- RaInGeH in P3m1: r2SCAN ΔH_f -0.50 eV atom⁻¹